compound	system	method	remark	E_ads − E_ads(clean surface), positive if weaker [eV]
OOH adsorbed on Ru(0001) precovered with 1.9 chd per nm²	1.59 nm² cell, chd: 1,3-cyclohexadiene	RPBE//rev-vdW-DF2	the same calculation in rev-vdW-DF2 missed its lab check on clean surfaces; an adsorbed state may be short-lived; a bond is so stretched that an adsorbate may be little more than its pieces; includes a transfer of charge that depends on the cell, and is probably overstated; the clean surface was searched harder than the layer; the clean surface's cell may differ in width	0.16
HCOO adsorbed on Rh(111) precovered with 1.9 (MeCp) per nm²	1.57 nm² cell	rev-vdW-DF2	this method missed its lab check on clean surfaces; the clean surface's cell may differ in width	-0.10